DFT results

crystal, case, functional, remark, result
amorphous InGaZnO₄ with a low mass density of 5.24 g cm⁻³, "O atom (bonded to 2 In and 1 Ga; 3.87 Å from the defect) at interstitial H (charge -1; as H on metal; nearest metals In at 1.7 Å, Ga at 3.1 Å, Ga at 3.5 Å, Zn at 3.7 Å and Ga at 3.7 Å)", DFT-r2SCAN, "not checked against measurements; a learned potential made the glass; usually not the lowest form at this charge; without the cell's charged background, about 0.2 eV higher per unit of positive charge; with the core hole its sign may differ", initial-state O 1s binding-energy shift (relative to its element's mean in the defect-free film) -0.44 eV; initial-state O 1s binding-energy shift (relative to the same atom without the defect) 0.24 eV
Al₂O₃ in non-crystalline form, "reaction Al-O + NH3 → Al-NH2 + H-O of one molecule with one Al-O bond, before reaction, with the molecule by one 1.83 Å bond chosen for a low TS, which joins the attacked Al (5 O neighbours) and the leaving O (3 Al neighbours, at 118° and 148° to the bond)", r2SCAN+rVV10, a learned potential made the glass; other bonds change too, Bader charge of the attacked Al 2.51 e; Bader charge of the leaving O -1.65 e; Bader charge of the molecule's N -1.40 e; Bader charge of the transferred H 0.50 e